Simulation summary

At the r2SCAN+rVV10 level, MgInAlP2Se (space group Pc) shows a magnetization M of 0.00 μB per atom. At the r2SCAN+rVV10 level, As2 B1 Cs3 (space group C2/c) shows a magnetization M of 0.00 μB per atom. At the HSE06+D3 level, skippenite (Bi2TeSe2) (space group R-3m) shows a magnetization M of 0.00 μB per atom. According to optB86b-vdW, Cl2 F1 Ga1 (space group P6_3/m) has an enthalpy of formation of -1.68 eV per atom.